Simulation summary

rock-salt SrTe in Fm-3m (+3% biaxial strain in the (001) plane) was studied in WC, where its hole eff. mass (directional harmonic avg.) equals 0.342 m_0.